DFT results

SmSF [P4/nmm, No. 129], negative charge carriers (e⁻); r2SCAN + spin-orbit coupling; Seebeck coefficient at 300 K and a carrier concentration of 1e+18 cm⁻³ -388 μV K⁻¹; Seebeck coefficient at 300 K and a carrier concentration of 1e+19 cm⁻³ -199 μV K⁻¹; Seebeck coefficient at 300 K and a carrier concentration of 1e+20 cm⁻³ -61 μV K⁻¹
ordered Hg0.5Cd0.5Te [I-42d, No. 122], positive charge carriers (holes); r2SCAN + spin-orbit coupling (remark: The undoped crystal's own electrons and holes change the coefficient by 10 μV/K or more up to 10¹⁸ per cm³ at 300 K, up to 10¹⁹ at 600 K and up to 10¹⁹ at 900 K, and the second set's often at heavier doping and lower temperature too. Those values, of which some even have their sign reversed, hang on the gap, and on giving electrons and holes the same relaxation time. r2SCAN usually makes a gap too narrow. HSE06 gives these bands a gap of 0.48 eV); Seebeck coefficient at 300 K and a carrier concentration of 1e+18 cm⁻³ 316 μV K⁻¹; Seebeck coefficient at 300 K and a carrier concentration of 1e+19 cm⁻³ 252 μV K⁻¹; Seebeck coefficient at 300 K and a carrier concentration of 1e+20 cm⁻³ 94 μV K⁻¹; Seebeck coefficient at 300 K and a carrier concentration of 1e+21 cm⁻³ 28 μV K⁻¹
RhSnTe [P2_1/c, No. 14], positive charge carriers (holes); r2SCAN + spin-orbit coupling (remark: The undoped crystal's own electrons and holes change the coefficient by 10 μV/K or more up to 10¹⁸ per cm³ at 300 K, up to 10¹⁹ at 600 K and up to 10²⁰ at 900 K, and the second set's often at heavier doping and lower temperature too. Those values hang on the gap, and on giving electrons and holes the same relaxation time. r2SCAN usually makes a gap too narrow. HSE06 gives these bands a gap of 0.49 eV); Seebeck coefficient at 300 K and a carrier concentration of 1e+18 cm⁻³ 395 μV K⁻¹; Seebeck coefficient at 300 K and a carrier concentration of 1e+19 cm⁻³ 229 μV K⁻¹; Seebeck coefficient at 300 K and a carrier concentration of 1e+20 cm⁻³ 122 μV K⁻¹; Seebeck coefficient at 300 K and a carrier concentration of 1e+21 cm⁻³ 51 μV K⁻¹
RhAsO4 [I41md], electrons; HSE06 + spin-orbit coupling; Seebeck coefficient at 300 K and a carrier concentration of 1e+18 cm⁻³ -427 μV K⁻¹; Seebeck coefficient at 300 K and a carrier concentration of 1e+19 cm⁻³ -235 μV K⁻¹; Seebeck coefficient at 300 K and a carrier concentration of 1e+20 cm⁻³ -81 μV K⁻¹
elpasolite Cs2NaSmCl6, negative charge carriers (e⁻); hybrid DFT (HSE06); Seebeck coefficient at 300 K and a carrier concentration of 1e+18 cm⁻³ -654 μV K⁻¹; Seebeck coefficient at 300 K and a carrier concentration of 1e+19 cm⁻³ -456 μV K⁻¹; Seebeck coefficient at 300 K and a carrier concentration of 1e+20 cm⁻³ -263 μV K⁻¹; Seebeck coefficient at 300 K and a carrier concentration of 1e+21 cm⁻³ -102 μV K⁻¹
CuZnGaSe3 [Cm, No. 8], negative charge carriers (e⁻); HSE06 + spin-orbit coupling; Seebeck coefficient at 300 K and a carrier concentration of 1e+18 cm⁻³ -230 μV K⁻¹; Seebeck coefficient at 300 K and a carrier concentration of 1e+19 cm⁻³ -81 μV K⁻¹; Seebeck coefficient at 300 K and a carrier concentration of 1e+20 cm⁻³ -26 μV K⁻¹
C2H4N8O2Rb2 [P21/c], electrons; r2SCAN + spin-orbit coupling (remark: The electrons are so heavy that they may hop rather than move in bands, which the calculation assumes); Seebeck coefficient at 300 K and a carrier concentration of 1e+18 cm⁻³ -700 μV K⁻¹; Seebeck coefficient at 300 K and a carrier concentration of 1e+19 cm⁻³ -501 μV K⁻¹; Seebeck coefficient at 300 K and a carrier concentration of 1e+20 cm⁻³ -304 μV K⁻¹; Seebeck coefficient at 300 K and a carrier concentration of 1e+21 cm⁻³ -114 μV K⁻¹
Sr2SnO4 [P4_2/ncm, No. 138], negative charge carriers (e⁻); HSE06 + spin-orbit coupling; Seebeck coefficient at 300 K and a carrier concentration of 1e+18 cm⁻³ -371 μV K⁻¹; Seebeck coefficient at 300 K and a carrier concentration of 1e+19 cm⁻³ -184 μV K⁻¹; Seebeck coefficient at 300 K and a carrier concentration of 1e+20 cm⁻³ -55 μV K⁻¹